Within DFT (r2SCAN), Au2Rb6CsO (space group P1) is found to have an average Cs Bader charge of 0.08 e, an average Rb Bader charge of 0.63 e, an average Au Bader charge of -1.10 e and an average O Bader charge of -1.49 e.

Within DFT (r2SCAN), Ba3CeTh2N6 (space group C2/m) is found to have an average Ba Bader charge of 1.34 e, an average Ce Bader charge of 2.00 e, an average Th Bader charge of 2.35 e and an average N Bader charge of -1.79 e.

ZnScSi (space group Pnma) was studied in DFT (r2SCAN), where its average Sc Bader charge equals 1.48 e, its average Zn Bader charge equals -0.24 e and its average Si Bader charge equals -1.23 e.

silver metaborate (AgBO2) (space group C2/m) was studied in DFT (r2SCAN), where its average Ag Bader charge equals 0.65 e, its average B Bader charge equals 2.42 e and its average O Bader charge equals -1.53 e.

Within DFT (r2SCAN), Ga2Cu3Ba (space group Cmcm) is found to have an average Ba Bader charge of 1.20 e, an average Cu Bader charge of -0.36 e and an average Ga Bader charge of -0.06 e.

Pt2IrFe5 (space group I4/mmm) was studied in DFT (r2SCAN), where its average Fe Bader charge equals 0.60 e, its average Ir Bader charge equals -0.86 e and its average Pt Bader charge equals -1.07 e.

Within DFT (r2SCAN), SnIrNi4 (space group C2/m) is found to have an average Ni Bader charge of -0.01 e, an average Ir Bader charge of -0.68 e and an average Sn Bader charge of 0.71 e.

Within DFT (r2SCAN), Rh3NbHf4 (space group Pmmm) is found to have an average Hf Bader charge of 1.34 e, an average Nb Bader charge of -0.45 e and an average Rh Bader charge of -1.64 e.

Within r2SCAN+rVV10, CaAgNaBr4 (space group Imma) is found to have an average Na Bader charge of 0.87 e, an average Ag Bader charge of 0.52 e, an average Ca Bader charge of 1.56 e and an average Br Bader charge of -0.74 e.

Within DFT (r2SCAN), YAsS (space group Pnma) is found to have an average Y Bader charge of 1.94 e, an average As Bader charge of -0.57 e and an average S Bader charge of -1.37 e.

IrRh2La6Te3 (space group C2/m) was studied in r2SCAN+rVV10, where its average La Bader charge equals 1.49 e, its average Rh Bader charge equals -1.67 e, its average Ir Bader charge equals -1.85 e and its average Te Bader charge equals -1.25 e.

K2CuSO4Cl2 (space group Pnma) was studied in r2SCAN+U, where its average K Bader charge equals 0.89 e, its average Cu Bader charge equals 1.11 e, its average S Bader charge equals 4.05 e, its average Cl Bader charge equals -0.67 e and its average O Bader charge equals -1.40 e.